Computed values

[DFT-PBE] Au₂AsPO₈ [C2], +1.5% biaxial strain in the (001) plane: calculated direct gap Eg,dir = 1.708 eV